Computed values

substitutional nitrogen (N_O) with additional hydrogen near the a-Al2O3/a-InGaZn4O7 heterointerface, z = 2.2 Å into amorphous InGaZn4O7, with z = 0 at interface 1 / HISS (remark: one site in one model; the passivant doesn't stay bonded at the defect; includes a wider rearrangement of the stack; its depth differs with its charge; the same calculation in HSE06 missed its lab check) / (+5/+1) charge transition level above the VBM of amorphous InGaZn4O7 1.75 eV / (+5/0) charge transition level above the VBM of amorphous InGaZn4O7 1.76 eV